Simulation summary

ZB GaAs, Si_{As}-Te_{As} associate, q = 0, point group Cs | r2SCAN | ⟨d(Si–Ga)⟩ (defect Si, 4 neighbors, 64-site cell, 1 k-point): 2.366 Å | total spin magnetic moment: 0 μB